First-principles data

Formula & Symmetry & Case & experiment & Theory & Remark & Formation enthalpy [eV/atom] \\
\hline
hexagonal V$_3$P$_2$Se$_3$ & P-62m & - & - & DFT-PBEsol & - & -0.3 \\
trigonal WPd$_2$NiSi$_2$ & P3m1 & - & - & DFT (r2SCAN) & doubtful: it includes the strain energy of another functional's geometry & -0.2 \\
orthorhombic TlGaSeTe & Amm2 & - & - & DFT-PBE & - & -0.5 \\
MoFe6Co & P-6m2 & - & - & DFT-PBE & doubtful: it includes the strain energy of another functional's geometry & 0.2 \\
orthorhombic tantalum pentoxide & Cmmm & initial symmetry P2/m & Ta2O5 (β): formation enthalpy -489 kcal/mol (powder, 298.15 K, combustion bomb calorimetry) & DFT-PBE & - & -2.9 \\
L21 TaCo$_2$Sn & - & - & - & DFT-PBEsol & - & -0.2 \\
tetragonal PbAl$_2$ZrO$_6$ & P4/mmm & - & - & SCAN & - & -2.9 \\
orthorhombic Hf$_2$NbCN$_2$ & Imm2 & - & - & DFT-PBEsol & - & -1.5 \\
trigonal PbHgSeTe & P3m1 & - & - & DFT (LDA) & doubtful: it includes the strain energy of another functional's geometry & -0.1 \\
cubic Hg$_3$Sb$_2$P$_4$ & P-43m & - & - & DFT-PBE & doubtful: it includes the strain energy of another functional's geometry & 0.3 \\
trigonal HfTi$_2$O$_6$ & P-3m1 & - & - & DFT-PBEsol & - & -3.1 \\
hexagonal Pr$_5$Mn$_{19}$B$_2$C$_4$ & P6/mmm & - & - & DFT-PBE & - & 0.1 \\
ZrTaC2 & R-3m & - & - & vdW-DF2 & - & -0.8 \\
tetragonal Pb$_3$ZrTi$_2$O$_9$ & P4mm & - & - & DFT (r2SCAN) & doubtful: it includes the strain energy of another functional's geometry & -2.6 \\
rhombohedral Zr$_3$Si$_3$N$_8$ & R3 & - & - & PET-OMAD-S (machine-learned potential) & - & -1.2 \\
trigonal ZrMoN$_2$ & P3m1 & - & - & AM05 & - & -1.1 \\
trigonal YGaAlN$_3$ & P3m1 & - & - & PET-OMat-S (machine-learned potential) & - & -1.0 \\
cubic Ca$_6$AuSiN$_2$ & Fm-3m & - & - & DFT (r2SCAN) & - & -0.8 \\
Ga2NP & P-6m2 & - & - & DFT (LDA) & - & 0.3 \\
hexagonal Ni$_7$Al$_2$Ga$_2$ & P-6m2 & - & - & MACE-MPA-0 (machine-learned potential) & - & -0.4 \\
trigonal MoHfP$_2$ & P-3m1 & - & - & DFT-PBE & - & -0.9 \\
hexagonal Co$_2$MoVP$_4$ & P-6m2 & - & - & DFT (LDA) & - & -0.8 \\
orthorhombic-II zirconia & - & - & ZrO2 (baddeleyite, P21/c): formation enthalpy -1100.6 kJ/mol, or -3.8023 eV/atom & TPSS & doubtful: it includes the strain energy of another functional's geometry & -3.5 \\
trigonal ordered Mg$_{0.5}$Zn$_{0.5}$O & P3m1 & - & - & DFT-PBE & - & -2.0 \\
monoclinic Ba$_3$CoPtO$_6$ & C2/c & - & - & PBE+U & - & -2.3 \\
cubic KRe$_2$S$_6$ & Fd-3m & - & - & DFT-PBE & - & -0.2 \\
Suzuki-type Li$_6$MgCl$_8$ & Fm-3m & - & - & MS2 & - & -1.9 \\
willemite-II silicon nitride & - & - & Si3N4 (β, P63): formation enthalpy -827.8 kJ/mol & DFT-PBE & - & -0.9 \\
cubic Li$_2$CuBi & Fm-3m & - & - & PET-MAD-S 1.6 (machine-learned potential) & - & -0.2 \\
trigonal AuNiSn$_2$ & P3m1 & - & - & PET-OMat-S (machine-learned potential) & - & -0.2 \\
InAl3N4 & P3m1 & - & - & DFT-PBE & - & -0.9 \\
orthorhombic ordered RbCl$_{0.75}$Br$_{0.25}$ & Pmmm & - & - & RPBE & doubtful: it includes the strain energy of another functional's geometry & -1.7 \\